First-principles data

When the reaction HfCl4 → HfCl3* + Cl* at a full inhibitor layer of 2,2,6,6-tetramethyl-3,5-heptanedione (enol) (bound by Hthd → C11H19O2* + ½ H2; 1.3 per nm²) on bare W(110) (1.48 nm² cell, gas at 10 Pa) is calculated with transition-state theory on r2SCAN+rVV10 (remark: not checked against measurements; from a constrained structure, not a true saddle; the top may be a constrained point on the way into the layer; with estimated vibrations), the log10 of the prefactor of the reaction from the adsorbed state in s⁻¹ (250 °C) is 11.6.
We ran transition-state theory on r2SCAN+rVV10 on the reaction [C5H7O2]* + Ru(tmm)(CO)3 → [C5H7O2]Ru(tmm)(CO)2* + CO (Ru(tmm)(CO)3 = tricarbonyl(trimethylenemethane)ruthenium) at a full inhibitor layer of acetylacetone (enol) (bound by Hacac → C5H7O2* + ½ H2; 2.7 per nm²) on pristine Cu(111) (1.48 nm² cell, gas at 10 Pa) (remark: not checked against measurements; from a constrained structure, not a true saddle; with estimated vibrations) and found that its log10 of the prefactor of the reaction from the adsorbed state in s⁻¹ (250 °C) is 12.6 and its log10 of the rate constant of the reaction from the adsorbed state in s⁻¹ (250 °C) is -7.3.
We ran transition-state theory on r2SCAN+rVV10 on the reaction O-H* + Hf(NMe2)4 → O-Hf(NMe2)3* + HNMe2 (Hf(NMe2)4 = tetrakis(dimethylamido)hafnium) at a full inhibitor layer of octylphosphonic acid (bound by OctPO3H2 + OH* → PC8H17O3* + H* + H2O; 5.0 per nm²), less one molecule per cell, on amorphous HfO2 with 6.7 OH per nm² (1.19 nm² cell, gas at 10 Pa) (remark: not checked against measurements; from a constrained structure, not a true saddle; one patch of a glass that a learned potential made; the reference layer relaxed to a lower form; with estimated vibrations) and found that its log10 of the prefactor of the reaction from the adsorbed state in s⁻¹ (250 °C) is 9.9 and its log10 of the rate constant of the reaction from the adsorbed state in s⁻¹ (250 °C) is -41.7.